Calculated properties

With rev-vdW-DF2, we obtain for H2O adsorbed on the (110) face of molybdenum already covered with 2.3 cyclopentadienyl ligands per square nanometer (1.75 nm² cell) a shortest interfacial O–Mo bond, adsorbate O to surface Mo of 2.38 Å and a d(O–H) in the adsorbate of 0.99 Å.